HSE06 + SOC run on α-VAg3O4, positive charge carriers (holes) finished: (S²σ/τ)_max at T = 300 K = 12 ×10¹⁰ W/(m K² s), (S²σ/τ)_max at T = 600 K = 25 ×10¹⁰ W/(m K² s), (S²σ/τ)_max at T = 900 K = 31 ×10¹⁰ W/(m K² s)
r²SCAN + SOC run on La2MgTiO6 (P21/c), holes finished: (S²σ/τ)_max at T = 300 K = 11 ×10¹⁰ W/(m K² s), (S²σ/τ)_max at T = 600 K = 21 ×10¹⁰ W/(m K² s), (S²σ/τ)_max at T = 900 K = 23 ×10¹⁰ W/(m K² s)
r2SCAN run on BaCuSe2O6 (C2/c) finished: ΔHf = -1.44 eV/atom
r2SCAN run on Hf3N4 (Fd-3m), at 600 K finished: upper cut-off frequency enclosing 50% of the integrated spectral thermal conductivity κ(ω) = 51 1/cm, upper cut-off frequency enclosing 90% of the integrated spectral thermal conductivity κ(ω) = 197 1/cm